Computed values

Task: estimate the HSE12s result for the TiLaGe (100) surface [P4/nmm] (10.3 Å slab).
Answer: calculated energy band gap 0.00 eV

Q: What does HSE06+D3(BJ) give for the point defect $\mathrm{Se_{Ga}}^{0}$ (site 3 of 3) in Ga$_{3}$In$_{5}$TeSe$_{7}$ [Pm] (periodic cell with 32 atoms) (remark: doubtful)?
A: The calculated widest gap in the density of states around E$_{F}$ is 0.782 eV.

Task: estimate the MACE-MPA-0 (machine-learned potential) result for the point defect $\mathrm{Ti_{Mn}}$ (12-fold site) in Mn$_{23}$C$_{6}$ [Fm$\bar{3}$m] (substitution level 1/23).
Answer: ΔE$_{sub}$ -0.32 eV

Q: What does OFR2 give for the point defect $\mathrm{Ce_{Ba}}$ in MoBaO$_{3}$ [R$\bar{3}$m] (substitution level 1/7)?
A: The electronic DOS in a window of about ±0.4 eV centered on the Fermi energy is 0.748 states/eV per atom.